Simulation summary

We ran PBEsol on AgNiAs in F4̄3m, cubic and found that its mass per unit volume is 8.387 g/cm³, its ⟨dNN⟩ is 2.495 Å, its cell parameter a is 5.761 Å and its average distance from the Ag site to its 4 nearest neighbors is 2.495 Å.
When AgNi₄Pd in F4̄3m, cubic is calculated with r2SCAN (remark: doubtful: a missing or small moment may come from starting with too little spin, or none), the mass per unit volume is 10.11 g/cm³, the ⟨dNN⟩ is 2.486 Å, the cell parameter a is 6.658 Å and the average distance from the Ni site to its 6 nearest neighbors is 2.354 Å.